DFT results

Formula & Space group & Case & Theory & Longitudinal speed of sound in a polycrystal [km/s] & Transverse speed of sound in a polycrystal [km/s] & Elastic Debye temperature [K] & measured \\
\hline
cubic SrTiO3 & Pm-3m & - & SevenNet-l3i5 (machine-learned potential) & 7.751 & 4.481 & 642.1 & longitudinal speed of sound 8.029 km/s (perovskite, 298 K, Hill average of single-crystal elastic constants, ultrasonic pulse), transverse speed of sound 4.77 km/s (perovskite, isotropic aggregate), Debye temperature 689.6 K (perovskite, 298 K, from elastic constants, from room-temperature elastic constants) \\
chromium zirconium nitride (CrZrN2) & P4/mmm & - & DFT-PBE & 8.044 & 4.747 & 706.3 & - \\
AuCu3-type Pd3Sc & - & - & PET-OMat-S (machine-learned potential) & 4.725 & 2.343 & 310.1 & - \\
Ni2WSn & Fm-3m & - & SevenNet-l3i5 (machine-learned potential) & 4.588 & 1.808 & 251.9 & - \\
CsCl-type MgRh & Pm-3m & - & MACE-MPA-0 (machine-learned potential) & 5.165 & 2.888 & 384.8 & - \\
Co & Fm-3m & - & SevenNet-0 (machine-learned potential) & 4.699 & 2.510 & 376.1 & Debye temperature 410 K (cubic); Co (P63/mmc): longitudinal speed of sound 5.88 km/s (293 K), transverse speed of sound 3000 m/s, or 3 km/s \\
Cd2C & Fm-3m & - & PET-MAD-S 1.6 (machine-learned potential) & 4.324 & 2.214 & 290.0 & - \\
L12 Rh3Ta & - & - & MACE-MPA-0 (machine-learned potential) & 5.951 & 3.323 & 448.0 & - \\
cesium tin lead bromide (Cs4SnPb3Br12) & Im-3m & - & MACE-MPA-0 (machine-learned potential) & 2.697 & 1.377 & 131.1 & - \\
CdAl2Se4 & Fd-3m & - & PET-OMAD-S (machine-learned potential) & 4.514 & 2.296 & 271.0 & - \\
elpasolite Cs2NaLaCl6 & Fm-3m & - & PET-MAD-S 1.6 (machine-learned potential) & 3.220 & 1.792 & 185.0 & - \\
lanthanum platinum bismuthide & F-43m & fixed DyPtBi cell & DFT-PBEsol & 3.994 & 1.948 & 223.9 & - \\
cubic FeSbV & - & - & PET-OMat-S (machine-learned potential) & 5.437 & 2.791 & 368.2 & - \\
HfTi3N4 & Pm-3m & - & MACE-MPA-0 (machine-learned potential) & 7.723 & 4.404 & 672.0 & - \\
Ge & P43212 & - & GFN1-xTB (tight binding) & 4.516 & 2.662 & 311.7 & Ge (Fd-3m): longitudinal speed of sound 5.41 km/s, Debye temperature 374 K; Ge (cubic, Fd-3m): transverse speed of sound 3.207 km/s (0 K) \\
nickel diarsenide & Pa-3 & fixed PtAs2 cell & SevenNet-0 (machine-learned potential) & 3.892 & 1.935 & 244.3 & - \\